DFT results

At the DFT (r2SCAN) level, V3PtC [R-3m] shows an interband ε2 (0.5 eV) of 57, an interband ε2 (0.75 eV) of 59, an interband ε2 (1 eV) of 49, an interband ε2 (1.25 eV) of 36, an interband ε2 (1.5 eV) of 33 and an interband ε2 (2 eV) of 24.